layer of atomic O on the Si-terminated hexagonal MoSi2(10-11) surface, O at a coverage of 9.8 × 10¹⁸ atoms m⁻² by RPBE on rescaled rev-vdW-DF2 geometries (remark: the same calculation in rev-vdW-DF2 missed its lab check on pure metals; the layer reconstructs the surface, and other reconstructions may be lower) → layer adsorption energy per O atom, referenced to H₂O(g) minus H₂(g), exothermic negative -0.98 eV
a layer of atomic O on the Ru(10-10) surface, 4.3 O atoms/nm² by BEEF-vdW on rescaled rev-vdW-DF2 geometries (remark: the same calculation in rev-vdW-DF2 missed its lab check on pure metals) → layer adsorption energy per O atom, referenced to H₂O(g) minus H₂(g), exothermic negative -0.24 eV
a layer of atomic O on the stepped Ir(211) surface, 5.5 O atoms/nm² by r2SCAN+rVV10 on rescaled rev-vdW-DF2 geometries (remark: the same calculation in rev-vdW-DF2 missed its lab check on pure metals) → layer adsorption energy per O atom, referenced to H₂O(g) minus H₂(g), exothermic negative 0.34 eV
layer of atomic O on the (111) facet of Pt, O at a coverage of 14.8 × 10¹⁸ atoms m⁻² by RPBE on rescaled rev-vdW-DF2 geometries (remark: the same calculation in rev-vdW-DF2 missed its lab check on pure metals; metastable, as a structure with a displaced host atom lies over 1 eV lower) → layer adsorption energy per O atom, referenced to H₂O(g) minus H₂(g), exothermic negative 2.44 eV
atomic O adsorbed as a layer on the Al-terminated (100) face of NiAl, O at a coverage of 4.5 × 10¹⁸ atoms m⁻² by RPBE on rescaled rev-vdW-DF2 geometries (remark: the same calculation in rev-vdW-DF2 missed its lab check on pure metals; the clean slab may be magnetic; the layer reconstructs the surface, and other reconstructions may be lower) → layer adsorption energy per O atom, referenced to H₂O(g) minus H₂(g), exothermic negative -1.45 eV